Calculated properties

| Formula | Space group | Case | Functional | Remark | Lowest q = 0 optical phonon frequency ν<sub>opt</sub> (minus sign if imaginary) [cm-1] |
|---|---|---|---|---|---|
| Nb<sub>5</sub>Ta<sub>2</sub> | R-3m | - | GGA-PBEsol | - | 89.79 |
| silicon diselenide (SiSe<sub>2</sub>) | Ibam | pressurized to 8 GPa | HSE06+D3 | - | 96.99 |
| wurtzite MgSe | P63mc | -4.5% biaxial strain in the (10-10) plane | BLYP | - | 52.63 |
| ordered Sr<sub>0.8</sub>Ca<sub>0.2</sub>Te | I4/mmm | - | PET-OMat-S (machine-learned potential) | - | 30.72 |
| CuAuPt<sub>2</sub> | P4/mmm | - | r²SCAN | - | 95.39 |
| PbSr3S4 | P4/mmm | - | SevenNet-l3i5 (machine-learned potential) | - | 28.80 |
| Zr2Ga | I4/mcm | - | MACE-MPA-0 (machine-learned potential) | - | 73.29 |
| GaAlNP | R3m | - | MACE-MPA-0 (machine-learned potential) | - | 109.8 |
| In4PAsSb2 | Pmm2 | at 1.5 GPa | GGA-PBEsol | - | 29.41 |
| InYO2 | P63/mmc | - | SevenNet-0 (machine-learned potential) | doubtful: it relaxed to a cell whose proportions differ from the given one's by over 8% | -40.09 |
| SnMoW<sub>2</sub>C<sub>4</sub> | P3m1 | - | HSE | - | 65.38 |
| Zr<sub>3</sub>SnSTe<sub>7</sub> | P3m1 | (0001) biaxial strain, ε = -3.6% | r2SCAN+rVV10 | - | 13.51 |